Simulation summary

Compound & Symmetry & System & Method & CBM depth below vacuum [eV] \\
\hline
KS$_2$Y (11$\bar{2}$0) surface & R$\bar{3}$m, No. 166 & slab thickness = 8.1 Å & HSE06@PBE & 1.72 \\
C$_6$Ge$_5$Si (10$\bar{1}$0) surface & P31m, No. 157 & slab thickness = 4.8 Å & DFT-LDA & 4.86 \\